Computed values

Crystal; Space group; Theory; Mean atomic volume [Å^3/atom]
ordered Sn0.25Si0.25Ge0.5; Pmc21, orthorhombic; r2SCAN; 25